DFT results

Task: estimate the DFT-PBEsol result for In on Pt's site at the 1/2⟨110⟩ edge dislocation in Pt (Fm-3m) (Burgers vector 1/2⟨110⟩, line along ⟨112⟩, glide plane (111), one defect per 9.6 Å of line).
Answer: dNN(In) in the bulk 2.78 Å and net charge on the indium atom from Löwdin population analysis, in the bulk -0.67 e